Calculated properties

Formula	Symmetry	System	Functional	Computed smallest direct gap [eV]
FeTeS	Pmn21	+6.75% shear strain between [001] and [100]	DFT-PBE	0.509